scalar-relativistic CCSD(T) predicts that a neutral C atom interacting with a neutral I atom in vacuum (lowest-energy state found, with respect to the isolated atoms) (remark: not checked against measurements; less sure, as one determinant describes the pair poorly; the basis may hold a barely bound electron too tightly) has an interaction energy (0.15 Å apart) of 10409.0 eV.
scalar-relativistic r²SCAN predicts that an isolated pair of neutral Tc and Tl atoms (lowest electronic state found, relative to the separate atoms) (remark: not checked against measurements) has an interaction energy (0.4 Å apart) of 7902.1 eV, an interaction energy (0.45 Å apart) of 5511.0 eV, an interaction energy (0.5 Å apart) of 3946.8 eV, an interaction energy (0.6 Å apart) of 2176.8 eV, an interaction energy (0.7 Å apart) of 1265.4 eV and an interaction energy (0.8 Å apart) of 748.1 eV.
scalar-relativistic ωB97M-V gives a neutral Ag atom interacting with a neutral Sn atom in vacuum (lowest-energy state found, with respect to the isolated atoms) (remark: not checked against measurements) an interaction energy (2.4 Å apart) of -1.426 eV.
scalar-relativistic PBE0 gives a neutral Br atom interacting with a neutral Os atom in vacuum (lowest-energy state found, with respect to the isolated atoms) (remark: not checked against measurements; lacks spin-orbit coupling, which matters here) an interaction energy (1.1 Å apart) of 133.6 eV, an interaction energy (1.2 Å apart) of 83.54 eV, an interaction energy (1.3 Å apart) of 52.12 eV, an interaction energy (1.4 Å apart) of 32.13 eV, an interaction energy (1.5 Å apart) of 19.31 eV and an interaction energy (1.6 Å apart) of 10.69 eV.
scalar-relativistic CCSD(T) predicts that a neutral Sn atom interacting with a neutral Sb atom in vacuum (lowest-energy state found, with respect to the isolated atoms) (remark: not checked against measurements) has an interaction energy (1.5 Å apart) of 33.42 eV, an interaction energy (1.6 Å apart) of 21.62 eV, an interaction energy (1.8 Å apart) of 8.127 eV, an interaction energy (2 Å apart) of 1.837 eV, an interaction energy (2.2 Å apart) of -0.916 eV and an interaction energy (2.4 Å apart) of -1.890 eV.
scalar-relativistic CCSD(T) predicts that a neutral Tc atom interacting with a neutral In atom in vacuum (lowest-energy state found, with respect to the isolated atoms) (remark: not checked against measurements) has an interaction energy (1.5 Å apart) of 29.79 eV, an interaction energy (1.6 Å apart) of 19.72 eV, an interaction energy (1.8 Å apart) of 7.729 eV, an interaction energy (2 Å apart) of 2.284 eV, an interaction energy (2.2 Å apart) of 0.058 eV and an interaction energy (2.4 Å apart) of -0.672 eV.
scalar-relativistic PBE0 gives an isolated pair of neutral Al and Ru atoms (lowest electronic state found, relative to the separate atoms) (remark: not checked against measurements) an interaction energy (0.5 Å apart) of 1091.6 eV, an interaction energy (0.6 Å apart) of 617.9 eV, an interaction energy (0.7 Å apart) of 376.0 eV, an interaction energy (0.8 Å apart) of 236.8 eV, an interaction energy (0.9 Å apart) of 150.6 eV and an interaction energy (1 Å apart) of 94.65 eV.
scalar-relativistic LDA predicts that a neutral Ne atom interacting with a neutral Tl atom in vacuum (lowest-energy state found, with respect to the isolated atoms) (remark: not checked against measurements; lacks spin-orbit coupling, which matters here) has an interaction energy (2.6 Å apart) of 0.012 eV, an interaction energy (2.8 Å apart) of -0.039 eV and an interaction energy (3 Å apart) of -0.050 eV.